Computed values

Cs<sub>2</sub>MoBr<sub>5</sub>I (space group I4mm, no. 107), -0.75% biaxial strain in the (001) plane
functional: DFT (PBEsol)
near-Fermi-level density of states (DOS, window half-width ≈ 0.2 eV): 0.644 states/eV per atom
spin polarization near the Fermi level: 100 %
largest atomic spin magnetic moment: 1.644 μB
energy difference ΔE with respect to the unstrained lattice: 0.209 meV atom⁻¹
mean in-plane stress σ<sub>∥</sub> (positive = tensile): -0.118 GPa

KCdCrBr<sub>6</sub> (space group P312, no. 149), +1% biaxial strain in the (0001) plane
functional: DD-PBE0
total magnetic moment per atom: 0.33 μB/atom